r2SCAN meta-GGA gives La2H3Se (space group P-3m1) a bulk modulus B0 of 74 GPa.
r2SCAN meta-GGA predicts that NdYOs3Si3 (space group P4/nmm) has a bulk modulus B0 of 115 GPa.
r2SCAN meta-GGA predicts that LiMnB4 (space group P6/mmm) has a bulk modulus B0 of 141 GPa.
r2SCAN meta-GGA predicts that Rb2PbCl6 (space group Fm-3m) has a bulk modulus B0 of 14 GPa.
r2SCAN meta-GGA predicts that Mn3Si (space group Pm-3n) has a bulk modulus B0 of 82 GPa.
r2SCAN meta-GGA predicts that MnFeAs (space group P-62m) has a bulk modulus B0 of 84 GPa.
DFT (PBE) predicts that α-Al2O3 (space group R-3c) has a bulk modulus B0 of 230 GPa. As measured, it has a bulk modulus of 253 GPa (trigonal).
r2SCAN meta-GGA gives TiNbC2 (space group R-3m) a bulk modulus B0 of 287 GPa.
r2SCAN meta-GGA gives B19 WIr (space group Pmma) a bulk modulus B0 of 359 GPa.
DFT (PBE) gives BaMg2Ag (space group Cmcm) a bulk modulus B0 of 26 GPa.
DFT (PBE) predicts that BeB2 (space group Cmcm) has a bulk modulus B0 of 174 GPa. When BeB2 (P6/mmm) is measured, the bulk modulus is 163 GPa (ceramic, contains a small amount of Be2B, sample density 2.25 g/cm3).
r2SCAN+rVV10 gives CdNiF6 (space group R-3) a bulk modulus B0 of 22 GPa.